Calculated properties

Crystal & System & Method & Remark & Result \\
\hline
(0001) surface of fluorinated α-Al2O3, 15.3 F atoms/nm² & ligand transfer F* + AlCl(CH3)2 → CH3* + AlFCl(CH3), which hands CH3 to a top Al atom (originally bonded to 3 O and 3 F; already with 1 CH3 in place of as many F), 1.37 nm² surface cell & RPBE//r2SCAN+rVV10 & r2SCAN+rVV10 missed its lab check on barriers; a lower path may exist; a surface atom is also pulled from its site; other bonds change too & E(TS) − E(adsorbed state) 1.55 eV; transition state energy with respect to the separated reactants 1.79 eV; ETS − E_products(ads) 1.37 eV \\
a-SiO2 with 4.1 F atoms/nm² & etch step (*O)2SiF2 + H2O(g) → (*O)SiF2(OH) + *OH (H2O breaking the Si-O back bond; once the site has reacted with 1 HF), Si center, neighbors before reaction F (1.56 Å), F (1.57 Å), O (1.60 Å) and O (1.60 Å), scission of the 1.60 Å bond, 1.45 nm² cell & HSE06-D3(BJ)//r2SCAN+rVV10 with a ωB97M-V cluster correction & r2SCAN+rVV10 missed its lab check on barriers; one patch of a glass that a learned potential made; one site of one small amorphous model; the surface is metastable, as it has a lower form & E_act (adsorbed reactants → TS) 1.22 eV; TS energy relative to isolated reactants 0.80 eV; energy barrier for the reverse reaction 1.16 eV \\
NH2/NH-terminated β-Si3N4(0001) (6.0 and 6.0 nm⁻², respectively) & reaction Ta-N-H* + AlMe3 → Ta-N-AlMe2* + CH4 (next cycle's ligand exchange; following N-H* + TaCl5 → N-TaCl4* + HCl and then N-TaCl4* + NH3 → N-TaCl3(NH2)* + HCl and then N-TaCl3(NH2)* + NH3 → N-TaCl2(NH2)2* + HCl and then N-TaCl2(NH2)2* + NH3 → N-TaCl(NH2)3* + HCl and then N-TaCl(NH2)3* + NH3 → N-Ta(NH2)4* + HCl; the grafted Ta is bonded to one NH of the surface), 1.50 nm² supercell & r2SCAN+rVV10 & this method missed its lab check on barriers & activation energy from an intermediate 1.15 eV; TS energy relative to isolated reactants -0.60 eV; transition-state energy relative to the adsorbed products 1.83 eV \\
Ge(111) surface with each topmost Ge atom bonded to one H atom & etch step (*Ge)2Ge(OH)2 + H2O(g) + NH3(g) → (*Ge)Ge(OH)3 + *GeH + NH3(g) (H2O breaking the Ge-Ge back bond, with NH3 as the proton's relay; once the site has reacted with 1 H2O), 1.25 nm² surface cell & rev-vdW-DF2//r2SCAN+rVV10 & r2SCAN+rVV10 missed its lab check on barriers; a higher saddle may lie on the way; the saddle covers only a later part of the step & E_act (adsorbed reactants → TS) 1.84 eV; TS energy relative to isolated reactants 0.90 eV \\
hydroxylated monoclinic HfO2(-111), with 2.3 terminal OH and 2.3 bridging OH per nm² & reaction O-SiH2(NHtBu)* + H2O → O-SiH2(OH)* + tBuNH2 (co-reactant's ligand exchange; following O-H* + SiH2(NHtBu)2 → O-SiH2(NHtBu)* + tBuNH2; the grafted Si is bonded to two O of the surface), 1.31 nm² cell & ωB97M-V//r2SCAN+rVV10 & r2SCAN+rVV10 missed its lab check on barriers; a higher saddle may lie on the way; the barrier may be largely the molecule's release from another site & barrier height referenced to the adsorbed state 2.10 eV; ETS relative to separated reactants 0.73 eV \\
bare Nb(110) & etch step CH3F(g) → CH3 (on 3 Nb) + F (on 3 Nb) (CH3F breaking its C-F bond), 1.23 nm² cell & rev-vdW-DF2//r2SCAN+rVV10 & not checked against measurements & E(TS) − E(adsorbed state) 0.40 eV; transition state energy with respect to the separated reactants 0.09 eV; energy barrier for the back reaction 3.43 eV; Ea,overall (largest rise from any state to a later one) 0.40 eV \\
(2×1) phase of H-covered Si(001) & reaction SiCl4(g) + H* → SiCl3* + HCl(g) (exchange with a surface group; the two bonds swap partners) at a surface Si atom, 2.36 nm² surface cell & rev-vdW-DF2//r2SCAN+rVV10 & not checked against measurements & barrier height referenced to the adsorbed state 1.85 eV; ETS relative to separated reactants 1.55 eV; barrier for the back reaction of the adsorbed products 1.37 eV; overall energy barrier including desorption (largest rise from any state to a later one) 1.85 eV \\
Si0.5Ge0.5(100), with OH on each dimer's Si and H on its Ge, on alternate sides of the row & etch step (*GeH)(*Si)2Si(OH) + H2O(g) → (*GeH)(*Si)Si(OH)2 + *SiH (H2O breaking the Si-Si back bond), at a site where one Si atom starts bonded to O at 1.66, Si at 2.35, Si at 2.37, Ge at 2.47 Å, 1.22 nm² cell & ωB97M-V//r2SCAN+rVV10 with a CCSD(T) cluster correction & r2SCAN+rVV10 missed its lab check on barriers; one random arrangement of the alloy & E(TS) − E(adsorbed state) 1.80 eV; transition state energy with respect to the separated reactants 1.20 eV; energy barrier for the back reaction 1.75 eV \\
amorphous Ta2O5 with a surface OH density of 4.7 nm⁻² & etch step *Ta + *OH + HCl(g) + H2O(g) → *Ta-Cl + H2O(g) + H2O(g) (HCl turning OH into H2O, with H2O as the proton's relay), initial-state d(Ta–O) = 1.90, 1.90, 1.90, 2.04, 2.09, 2.10 Å, 1.27 nm² surface cell & rev-vdW-DF2//r2SCAN+rVV10 & not checked against measurements; a higher saddle may lie on the way; one patch of a glass that a learned potential made; the saddle covers only a later part of the step; the surface is metastable, as it has a lower form & E_act (adsorbed reactants → TS) 0.14 eV; TS energy relative to isolated reactants -0.99 eV \\
amorphous InGaZnO4 with 6.9 OH per nm² & reaction O-Hf(NEtMe)3* + H2O → O-Hf(NEtMe)2(OH)* + HNEtMe (co-reactant's ligand exchange; following O-H* + Hf(NEtMe)4 → O-Hf(NEtMe)3* + HNEtMe; the grafted Hf is bonded to two O of the surface), 1.16 nm² cell & HSE06-D3(BJ)//r2SCAN+rVV10 & r2SCAN+rVV10 missed its lab check on barriers; one patch of a glass that a learned potential made; the reference surface relaxed to a lower form & barrier height referenced to the adsorbed state 0.60 eV; ETS relative to separated reactants -0.30 eV; barrier for the back reaction of the adsorbed products 0.87 eV; overall energy barrier including desorption (largest rise from any state to a later one) 0.92 eV \\
β-ZrF4(100) with one added ZrF4 unit & ligand transfer F* + AlCl(CH3)2 → CH3* + AlFCl(CH3), which hands CH3 to the added Zr atom (originally bonded to 6 F), 1.54 nm² cell & HSE06-D3(BJ)//r2SCAN+rVV10 & r2SCAN+rVV10 missed its lab check on barriers; a higher saddle may lie on the way; a lower path may exist; a surface atom is also pulled from its site & E(TS) − E(adsorbed state) 1.10 eV; transition state energy with respect to the separated reactants -0.48 eV; ETS − E_products(ads) 0.93 eV \\
H-covered Si0.25Ge0.75(001)-2×1, strained to the lattice of Si (−3.0%) & reaction H* + H* → H2(g) (recombinative desorption) at neighbouring atoms of two dimers in one row (Si-H and Si-H), 2.36 nm² supercell & HSE06-D3(BJ)//r2SCAN+rVV10 & r2SCAN+rVV10 missed its lab check on barriers; one random arrangement of the alloy & Ea 2.35 eV; transition-state energy relative to the adsorbed products 0.04 eV; overall energy barrier including desorption (largest rise from any state to a subsequent one) 2.40 eV \\
amorphous Hf2Si2O5N2 & reaction Si-O + NH3 → Si-NH2 + H-O of one molecule with one Si-O bond, at the bond with the lowest transition state found & rev-vdW-DF2 on r2SCAN+rVV10 geometries & barely checked against measurements; a learned potential made the glass; probably about 0.2 eV too low, to judge by coupled cluster on molecules; the search is unsure in glasses with a metal; includes the molecule's move from another atom, where it may react more easily & reaction barrier measured from the molecule's most stable state beside the bond 1.77 eV \\
GaN(0001) with 3 F per 4 outermost Ga atoms & etch step *GaF + *N + HF(g) + H2O(g) → *GaF-F + *N-H + H2O(g), where F is shared with Ga (HF splitting its H-F bond over GaF and N, with H2O as the proton's relay), initial d(N–Ga) = 1.95, 1.97, 1.98, 1.99 Å at one N site, 1.05 nm² supercell & rev-vdW-DF2//r2SCAN+rVV10 & not checked against measurements; a barrierless path may exist; a higher saddle may lie on the way; a lower path may exist; other bonds change too; the barrier may be largely the molecule's release from another site; the polar slab has an unscreened field; the saddle covers only a later part of the step & E(TS) − E(adsorbed state) 2.32 eV; transition state energy with respect to the separated reactants -0.49 eV \\
Re(0001) with a terrace Cl coverage of 3.8 nm⁻² & etch step *ReCl2 + *Cl → ReCl3(g) (the Re is an adatom, and takes Cl from the terrace), 1.05 nm² surface cell & rev-vdW-DF2//r2SCAN+rVV10 & not checked against measurements; a lower path may exist; the products lie above the transition state; the saddle covers only part of the step; the saddle may be that of another motion & Ea 0.42 eV \\
hydrogen-terminated diamond(100) (2×1), a single H on every dimer atom & etch step (*C)2(*CH)CH + Br(g) → (*C)2(*CH)C• + HBr(g) (Br• taking H), 1.01 nm² surface cell & HSE06-D3(BJ)//r2SCAN+rVV10 with a CCSD(T) cluster correction & this method missed its lab check on barriers; no saddle was found; semilocal DFT tends to lower or remove radicals' barriers; the gas has taken charge in one state, which semilocal DFT tends to put too low & E(TS) − E(adsorbed state) 1.23 eV \\